First-principles data

Formula & Space group & System & Functional & Remark & Result \\
\hline
Y5N & R-3m & -2.25% uniaxial strain along [1-100], other dimensions held & r²SCAN & - & electronic DOS in a window of about ±0.2 eV centered on the Fermi energy 0.980 states/eV per atom; E$_{strain}$ 4.999 meV atom⁻¹; stress along the uniaxial loading direction (positive for tension) -2.638 GPa \\
NaLaAg$_{2}$Cl$_{6}$ & R3, No. 146 & external pressure of 6 GPa & HSE06 & doubtful & direction-averaged hole mass m$_{h}$ (harmonic mean) 1.304 m_0 \\
MoNi$_{5}$Al$_{4}$ & P4/mmm, No. 123 & (001) plane strained biaxially by +1.5% & MVS & - & electronic DOS in a window of about ±0.2 eV centered on the Fermi energy 0.627 states/eV per atom \\
zinc-blende beryllium sulfide & F$\bar{4}$3m, No. 216 & (001) plane strained biaxially by -1% & PBEsol & - & direction-averaged hole mass m$_{h}$ (harmonic mean) 0.466 m_0; E$_{strain}$ 1.740 meV atom⁻¹; average in-plane normal stress (+ tensile, − compressive) -1.784 GPa \\
LaV$_{2}$O$_{6}$ & C2/m, No. 12 & (010) plane strained biaxially by +3% & vdW-DF2 & - & volume 17 Å³ per atom \\
CoCr$_{2}$SnO$_{6}$ & R3, No. 146 & lattice fixed to that of MnCr$_{2}$SnO$_{6}$ & r²SCAN & - & highest spin magnetic moment among all atomic sites 2.912 μ_B \\
Fe$_{2}$Al$_{3}$ & P$\bar{3}$m1, No. 164 & lattice fixed to that of Fe$_{2}$Ga$_{3}$ & PBEsol & - & net magnetic moment μ 0.7 μ_B/atom \\
Ti3VO8 & Immm & +1.5% biaxial strain in the (100) plane & PBEsol & - & net magnetic moment μ 0.1 μ_B/atom \\
ordered TiP$_{0.5}$Sb$_{0.5}$ & P6$_{3}$/mmc, No. 194 & - & r²SCAN & - & electronic DOS in a window of about ±0.2 eV centered on the Fermi energy 0.357 states/eV per atom \\
Sn$_{2}$ZrSSe$_{5}$ & P3m1, No. 156 & - & HISS & - & m$_{e}$* 0.42 m_0 \\
C$_{10}$H$_{12}$O$_{8}$ & P$\bar{1}$, No. 2 & external pressure of 6 GPa & rVV10 & - & m$_{e}$* 3.51 m_0 \\
Rb2MgCl2Br2 & I4/mmm & - & PBEsol & - & m$_{e}$* 0.36 m_0 \\
Sr$_{4}$Se$_{3}$ & R$\bar{3}$m, No. 166 & lattice fixed to that of Ca$_{4}$Se$_{3}$ & rev-vdW-DF2 & - & electronic DOS in a window of about ±0.2 eV centered on the Fermi energy 0.308 states/eV per atom \\
MnTiSb$_{2}$ & P$\bar{3}$m1, No. 164 & lattice fixed to that of MnHfSb$_{2}$ & PET-OMat-S (machine-learned potential) & - & Hill-averaged shear modulus G$_{H}$ 39.10 GPa; Young's modulus E in the Hill approximation 90.61 GPa; second-order elastic constant C$_{11}$ 87.08 GPa; second-order elastic constant C$_{12}$ 23.74 GPa; second-order elastic constant C$_{13}$ 26.81 GPa; second-order elastic constant C$_{33}$ 70.59 GPa \\
Cu2SnS3 & Immm & - & TASK & - & electronic DOS in a window of about ±0.2 eV centered on the Fermi energy 0.507 states/eV per atom \\
BaSn$_{5}$ & P6/mmm, No. 191 & - & LDA & doubtful & electronic DOS in a window of about ±0.2 eV centered on the Fermi energy 0.424 states/eV per atom \\
C$_{10}$H$_{10}$O$_{4}$S$_{2}$ & P$\bar{1}$, No. 2 & external pressure of 8 GPa & SCAN & - & m$_{e}$* 1.22 m_0 \\
ZrTaSi & P$\bar{6}$2m, No. 189 & - & LDA & - & calculated energy band gap 0.0 eV \\
ethylene glycol (C$_{2}$H$_{6}$O$_{2}$) & - & - & vdW-DF2 & - & direction-averaged hole mass m$_{h}$ (harmonic mean) 4.849 m_0 \\
InSbTe2 & C2/m & - & HSE06 & - & volume 38 Å³ per atom \\
Ni$_{2}$Pd$_{4}$Cu$_{3}$Sn$_{3}$ & P3m1, No. 156 & - & r²SCAN & - & electronic DOS in a window of about ±0.4 eV centered on the Fermi energy 0.461 states/eV per atom \\
Co$_{7}$CuN$_{2}$ & P4/mmm, No. 123 & - & HSE06 & - & calculated energy band gap 0.0 eV \\
V$_{5}$Ru$_{3}$ & P4/mmm, No. 123 & (001) plane strained biaxially by +1.5% & rev-vdW-DF2 & - & electronic DOS in a window of about ±0.2 eV centered on the Fermi energy 1.136 states/eV per atom \\
MgAl$_{2}$SnO$_{6}$ & P$\bar{3}$m1, No. 164 & external pressure of 3 GPa & SCAN+rVV10 & - & lowest photon energy hν with α ≥ 10 μm⁻¹ 5.465 eV; R(589 nm) 9.065 %; index of refraction at 589 nm 1.852; imaginary part of the refractive index at 589 nm 0.112; index of refraction at 193 nm 1.989; imaginary part of the refractive index at 193 nm 0.318 \\